[PBEsol ΔSCF on r2SCAN+rVV10 geometries] adsorbate-free Cu(100), surface Cu atom (bonded to 8 Cu, and to N of the adsorbate; 0.2 Å above the adsorbate-free surface's top heavy atom; one of 3 alike) beside the adsorbed product of the step Ti(NMe2)4 → Ti(NMe2)3* + NMe2*, coverage 0.99 per nm² (remark: its lab check passed, but had no case like this; the product may have lower forms): BE(Cu 2p3/2) relative to the Fermi edge with single-line experimental calibration = 932.40 eV, Cu 2p3/2 CLS relative to the substrate component = -0.42 eV